An O atom (bonded to 1 In, 1 Ga and 2 Zn; 3.24 Å from the defect) at interstitial H (charge +1; as a hydroxyl; nearest metals Zn at 2.5 Å, Ga at 2.7 Å, In at 2.8 Å, Zn at 2.9 Å and Zn at 3.0 Å) in low-density a-InGaZnO4 model with ρ = 5.53 g·cm⁻³ was studied in DFT (r2SCAN) (remark: such values missed their lab check; a learned potential made the glass), where its NQCC C_Q for ¹⁷O equals 3.05 MHz and its asymmetry parameter of the nuclear quadrupole interaction equals 0.72.

Within LAK on r2SCAN geometries, an O atom (bonded to 2 Ga and 1 Zn; 2.67 Å from the defect) at interstitial H (charge +1; as a hydroxyl; nearest metals Zn at 2.4 Å, In at 2.5 Å, In at 2.8 Å, Ga at 2.9 Å and Zn at 2.9 Å) in a-In–Ga–Zn–O with cation ratio In:Ga:Zn = 1:3:2 (remark: such values missed their lab check; a learned potential made the glass) is found to have a NQCC C_Q for ¹⁷O of 5.62 MHz.